Simulation summary

A sheet of TiAsS4 [P2/m] (2 layers) was studied in HSE06+D3(BJ), where its calculated band gap equals 0.00 eV.
Within GGA-PBEsol, the (010) face of orthorhombic Nb$_8$Ge [Fmmm] (9.7 Å film) is found to have a DOS near E$_F$ (about ±0.2 eV) of 1.093 states/eV per atom.